Simulation summary

PBEsol gives a sheet of Hf3ZrS2Se6 an electron affinity of 5.15 eV.

MS0 predicts that a (110)-oriented surface of SnGe<sub>2</sub> (Cmcm) (8.2 Å thick hydrogen-passivated film) has an electron affinity of 3.60 eV.

PBEsol predicts that a (110)-oriented surface of KNa<sub>2</sub>Sb (Fm-3m) (13.6 Å thick) has an electron affinity of 2.86 eV. Measurements on KNa2Sb (cubic, Fm-3m) find an electron affinity of 1 eV (p-type photocathode).

LDA+SOC predicts that a sheet of BiScTe<sub>3</sub> (R3m) (2-layer slab) (remark: doubtful) has an electron affinity of 5.21 eV.

HSE06+D3(BJ) gives a sheet of HfZrVS6 (R3) (1 layer) (remark: doubtful) an electron affinity of 5.92 eV.

HSE06 gives a (110)-oriented surface of AgP<sub>3</sub>O<sub>8</sub> (C2/m) (8.2 Å thick) an electron affinity of 2.48 eV.

HSE06 predicts that a (100)-oriented surface of Tl<sub>3</sub>In<sub>2</sub>I<sub>5</sub> (C2/m) (14.0 Å thick) (remark: doubtful: the cells may differ in a second way, such as a distortion that only some of them made, so their differences needn't come from the stated change) has an electron affinity of 3.07 eV.

HSE06 predicts that a (100)-oriented surface of copper germanium sulfide (Cmc2<sub>1</sub>) (11.0 Å thick) has an electron affinity of 3.75 eV.

r2SCAN predicts that a (001)-oriented surface of BaH<sub>4</sub>O<sub>2</sub>Br<sub>2</sub> (C2/c) (3.8 Å thick) has an electron affinity of 1.57 eV.

PBEsol predicts that the (11-20) surface of CaLaPTe (R3m) (19.5 Å film) has an electron affinity of 3.32 eV.

rVV10 gives a (010) film of KCNS (film thickness ~13 Å) an electron affinity of 2.01 eV.

PBEsol predicts that a (100)-oriented surface of YInV<sub>2</sub>O<sub>8</sub> (I-4m2) (10.5 Å thick) has an electron affinity of 4.83 eV.

r2SCAN+rVV10 gives a (10-10)-oriented surface of Cd<sub>5</sub>ZnTe<sub>6</sub> (P31m) (20.4 Å thick) an electron affinity of 3.91 eV.

PBEsol predicts that the (010) surface of Bi2InS4I (C2/m) (3.9 Å film) has an electron affinity of 4.10 eV.

r2SCAN+D3(BJ)+SOC predicts that a sheet of Sn4PtS9Se (Cm) (2 layers) (remark: doubtful) has an electron affinity of 5.04 eV.

r2SCAN+rVV10 gives a Zn-for-Ga substitution in a sheet of In<sub>3</sub>GaSe<sub>3</sub>S (1/4 substitution) an electron affinity of 5.59 eV.

r2SCAN+rVV10 gives a (010)-oriented SrCuCo2F8 surface (Cmmm) (7.2 Å film) an electron affinity of 5.51 eV.

SG4 gives a (100)-oriented surface of CsGeTaS<sub>5</sub> (P-1) (13.2 Å thick) an electron affinity of 3.68 eV.

PBEsol predicts that a (010)-oriented surface of silver indium telluride (Pna2<sub>1</sub>) (13.6 Å thick) has an electron affinity of 4.19 eV.

HISS gives a (11-20)-oriented surface of NaScS<sub>2</sub> (R-3m) (5.6 Å thick) an electron affinity of 2.70 eV.

TASK predicts that a sheet of cadmium iodide (P-3m1) (1L) has an electron affinity of 3.16 eV.

HISS predicts that a sheet of ordered InSe<sub>0.5</sub>S<sub>0.5</sub> (P6<sub>3</sub>mc) (2-layer slab) has an electron affinity of 4.19 eV.

HSE06+D3 gives a sheet of PtSSe (C2/m) (2-layer slab) an electron affinity of 4.43 eV.

vdW-DF2 gives a (110)-oriented surface of Zn<sub>3</sub>S<sub>2</sub>Se (Cmc2<sub>1</sub>) (7.6 Å thick) an electron affinity of 4.14 eV.

r2SCAN gives a sheet of Hf<sub>2</sub>ZrS<sub>4</sub>Se<sub>2</sub> (C2) (1L) an electron affinity of 5.09 eV.

EV93 predicts that the (100) surface of Cd2SnGeAs4 (I-4) (15.1 Å film) has an electron affinity of 3.58 eV.

r2SCAN gives a neutral I vacancy in a sheet of copper(I) iodide (periodic cell with 36 atoms) an electron affinity of 5.03 eV.

HSE06 gives a (100)-oriented surface of Ruddlesden-Popper strontium orthotitanate (5.8 Å thick) an electron affinity of 1.34 eV.

PBEsol gives the (010) surface of Rb2Pd3S4 (Fddd) (5.4 Å film) an electron affinity of 3.52 eV.

HSEsol predicts that a (010)-oriented surface of ordered Ge<sub>0.5</sub>Si<sub>0.5</sub>O<sub>2</sub> (Cmmm) (12.3 Å thick) has an electron affinity of 4.66 eV.

r2SCAN+rVV10 gives a (11-20)-oriented surface of KZnP (P-6m2) (12.1 Å thick) an electron affinity of 2.28 eV.

HSE12s predicts that a (11-20)-oriented surface of Hg<sub>2</sub>ZnTe<sub>3</sub> (P3m1) (9.0 Å thick) has an electron affinity of 3.89 eV.